First-principles data

r²SCAN run on VAl (P2_1/m, no. 11) finished: density of states within about 0.2 eV of the Fermi level = 0.601 states/eV per atom, mean Fermi velocity = 3.036 10⁵ m/s, shear modulus (Hill average) = 83.67 GPa, Young's modulus (Hill average) = 212.3 GPa, Poisson's ratio (Hill average) = 0.269, longitudinal speed of sound in a polycrystal = 7.582 km/s
LAK run on MgZr3N (Pm-3m, no. 221) finished: density of states within about 0.2 eV of the Fermi level = 0.464 states/eV per atom
GGA-PBEsol run on NbTiCN (P-6m2, no. 187), with the lattice vectors of NbMoCN finished: density of states within about 0.2 eV of the Fermi level = 0.408 states/eV per atom
LDA run on ScHfIrRh (F-43m, no. 216) finished: density of states within about 0.2 eV of the Fermi level = 0.643 states/eV per atom, mean Fermi velocity = 5.023 10⁵ m/s
HSE12 run on W6IrAl (Pm-3, no. 200) finished: density of states within about 0.2 eV of the Fermi level = 0.681 states/eV per atom
LDA run on Au3PtGa4 (P4/mmm, no. 123) finished: density of states within about 0.2 eV of the Fermi level = 0.321 states/eV per atom
r2SCAN+D3(BJ)-ATM run on YZr5Al4 (P4/mmm, no. 123) (remark: doubtful: the average over energy may be far from the value at the Fermi level itself, and can even change the other way) finished: density of states within about 0.2 eV of the Fermi level = 0.859 states/eV per atom
HSE06 run on Sc2SbTe (R-3m, no. 166) finished: density of states within about 0.2 eV of the Fermi level = 0.425 states/eV per atom, mean Fermi velocity = 5.801 10⁵ m/s
HISS+SOC run on Zr2CN (Pmma, no. 51) finished: density of states within about 0.2 eV of the Fermi level = 0.333 states/eV per atom
vdW-DF3-opt1 run on Sn2GaO (R3m, no. 160) finished: density of states within about 0.2 eV of the Fermi level = 0.381 states/eV per atom, mean Fermi velocity = 8.081 10⁵ m/s
LDA run on LaIrGa5 (P4/mmm, no. 123), with the lattice vectors of LaCoGa5 finished: density of states within about 0.2 eV of the Fermi level = 0.288 states/eV per atom
vdW-DF2 run on delafossite PdCoO2, (0001)-plane biaxial strain: +2.4%, cell clamped out of plane finished: density of states within about 0.2 eV of the Fermi level = 0.276 states/eV per atom, mean Fermi velocity = 3.337 10⁵ m/s, energy relative to the unstrained cell = 13.80 meV/atom, mean in-plane stress, positive in tension = 7.766 GPa
AM05 run on BaAg2P2 (I4/mmm, no. 139), with the lattice vectors of BaCu2P2 finished: density of states within about 0.2 eV of the Fermi level = 0.463 states/eV per atom
WC run on CoIrAg (I4mm) finished: density of states within about 0.2 eV of the Fermi level = 1.205 states/eV per atom, mean Fermi velocity = 2.663 10⁵ m/s, spin polarisation near the Fermi level = -8.24 %, largest spin moment on one atom = 1.541 μB
SCAN+rVV10 run on In2N (R-3m, no. 166) finished: density of states within about 0.2 eV of the Fermi level = 0.236 states/eV per atom
MS-B86bl run on RuCuAl (P4/nmm) finished: density of states within about 0.2 eV of the Fermi level = 0.714 states/eV per atom